Crystal	Symmetry	Case	Method	Remark	Result
Sc2SiGeO7	Imma, orthorhombic	-	WC	doubtful: it includes the strain energy of another functional's geometry	ΔE_mix vs. Fd-3m Sc2Si2O7 and Fd-3m Sc2Ge2O7 2.519 meV per atom
Zr3O	P-31c, trigonal	-	vdW-DF3-opt1	-	DOS within ~0.4 eV of E_F 0.573 states/eV per atom
Mg4LaY	F-43m, cubic	Li_{Mg} defect, 1/32 substitution	DFT (PBEsol)	-	DOS within ~0.4 eV of E_F 1.046 states/eV per atom
ZrB12 (zirconium dodecaboride)	Fm-3m, cubic	(001) face, 7.4 Å thick layer	r²SCAN+SOC	-	surface energy σ 4.0 J m-2
CaVGe3	P63/mmc	(11-20) surface, 12.3 Å film	r2SCAN meta-GGA	doubtful: the cells may be in different spin or electronic states, so their differences needn't come from the stated change	DOS within ~0.2 eV of E_F 0.446 states/eV per atom
(100) SrRh2Bi2 surface	P2_1/m, monoclinic	9.6 Å thick layer	WC	-	vacuum work function 3.8 eV
Ti4Ga5Sn	P4/m, tetragonal	-	r2SCAN meta-GGA	-	DOS within ~0.2 eV of E_F 0.417 states/eV per atom
MgHfO3	R-3	-	DFT (PBEsol)	doubtful	directionally averaged hole effective mass (harmonic mean) 2.102 m₀
Ta3TiV2C6	P3m1, trigonal	B_{C} defect (site 2 of 6), 1/24 substitution	r²SCAN+rVV10	doubtful: the cells may differ in a second way, such as a distortion that only some of them made, so their differences needn't come from the stated change	DOS within ~0.4 eV of E_F 0.371 states/eV per atom
(110) antifluorite rubidium oxide surface	Fm-3m, cubic	19.0 Å thick layer	r2SCAN meta-GGA	-	VBM depth below vacuum 2.2 eV
Cd2HgZn3Te6	Pm, monoclinic	neutral v_{Te} defect (site 2 of 6), 24-atom supercell, referenced to the pure elements	MACE-MPA-0 (machine-learned potential)	-	defect formation enthalpy ΔH_f 2.6 eV
(110) chalcopyrite CuBSe2 surface	-	3.7 Å thick layer	DFT-LDA	doubtful: it includes the strain energy of another functional's geometry	surface energy σ 0.4 J m-2
ordered TiSi0.75Ge0.25	P2/m, monoclinic	neutral v_{Ge} defect, 32-atom supercell, referenced to the pure elements	rMS-RPBEl	doubtful: it includes the strain energy of another functional's geometry	defect formation enthalpy ΔH_f 2.2 eV
beta-MoB2	R-3m	Pb substituting for Mo, 1 in 8	HSE06 hybrid DFT	-	ΔE_sub 7.6 eV
(100) CaAu2In2 surface	I4/mmm, tetragonal	4.3 Å thick layer	rMS-RPBEl	doubtful: it includes the strain energy of another functional's geometry	surface energy σ 0.7 J m-2
FeRh2Co	I-4m2	neutral Co vacancy, 32-atom cell	r2SCAN meta-GGA	-	DOS within ~0.4 eV of E_F 0.994 states/eV per atom; spin polarization P close to the Fermi level -23.59 %; maximum local spin moment 3.315 μB